monoclinic P21/c HfO₂ co-doped with Mg (3.12%) and Ta (6.25%) on the cation sublattice, σ = 0, single SQS configuration, Hf₂₉Ta₂MgO₆₄; r2SCAN (remark: not checked against measurements); mean optical permittivity 4.58